When H/Ir(211) (stepped surface) (least tightly bound of 11 adsorbed H per cell (15.1 per nm²), on its energetically most favorable site, with the others kept on the surface) is calculated with rev-vdW-DF2, the largest displacement of a host atom (in the cell, from all its H atoms together) is 0.08 Å and the strain energy of the host lattice (in the cell, from all its H atoms together) is 0.23 eV.
We ran rev-vdW-DF2 on the F penetration TS at CoSi(100) (Co/Si-terminated) (F coverage 5.1 nm⁻² (4 per cell), least strongly bound atom between its lowest-energy surface and subsurface (depth ≤ 2.15 Å) sites, others stay on the surface) (remark: the saddle leads to a state with another adatom moved) and found that its largest displacement of a host atom (in the cell, from all its F atoms together) is 1.14 Å and its strain energy of the host lattice (in the cell, from all its F atoms together) is 2.25 eV.
We ran rev-vdW-DF2 on F adsorbed on Al-terminated Al₃Ti(110) (most favorable site, 1.4 F atoms nm⁻²) and found that its largest displacement of a host atom is 0.09 Å and its strain energy of the host lattice is 0.09 eV.
When atomic fluorine incorporated interstitially just below the Sc-terminated (010) facet of ScSi (axes c < a < b, 1.7 F atoms/nm², most stable site within 2.15 Å below the surface) is calculated with rev-vdW-DF2 (remark: run without spin, though it may be magnetic; metastable, as a structure with a displaced host atom lies lower), the largest displacement of a host atom is 0.49 Å and the strain energy of the host lattice is 1.28 eV.
When interstitial nitrogen just below the Al/Ir-terminated (110) surface of IrAl (N coverage 5.9 atoms/nm² (3 per cell), most weakly bound atom at its most stable subsurface site within 2.15 Å of the surface, the rest staying adsorbed) is calculated with rev-vdW-DF2 (remark: the layer reconstructs the surface, and other reconstructions may be lower), the largest displacement of a host atom (in the cell, from all its N atoms together) is 0.72 Å and the strain energy of the host lattice (in the cell, from all its N atoms together) is 1.92 eV.
When subsurface interstitial N under the ferromagnetic Ni(111) surface (the most weakly bound atom of an adsorbed layer of 4.2 N atoms/nm² (2 per cell), with the others left on the surface, most stable site 2.15 to 4.3 Å deep) is calculated with rev-vdW-DF2, the largest displacement of a host atom (in the cell, from all its N atoms together) is 0.26 Å and the strain energy of the host lattice (in the cell, from all its N atoms together) is 0.58 eV.
When the transition state for S penetration into the Si-terminated NiSi₂(111) surface (2.0 sulfur atoms nm⁻², on the path linking the energetically preferred surface and subsurface (to 2.58 Å depth) positions) is calculated with rev-vdW-DF2 (remark: the saddle leads to a state with a displaced host atom), the largest displacement of a host atom is 1.59 Å and the strain energy of the host lattice is 2.94 eV.
We ran rev-vdW-DF2 on subsurface F interstitial in Al-terminated γ-TiAl(110) (indices of the four-atom cell, the most weakly bound atom of an adsorbed layer of 4.4 F atoms/nm² (3 per cell), with the others left on the surface, most stable site 2.15 to 5 Å deep) and found that its largest displacement of a host atom (in the cell, from all its F atoms together) is 0.63 Å and its strain energy of the host lattice (in the cell, from all its F atoms together) is 1.59 eV.